{"compound": "monoclinic BiTaSe₄", "space_group": "C2/c, #15", "method": "PET-MAD-S 1.6 (machine-learned potential)", "remark": "doubtful: it relaxed to a cell whose proportions differ from the given one's by over 8%", "θ_D^el [K]": 166.5}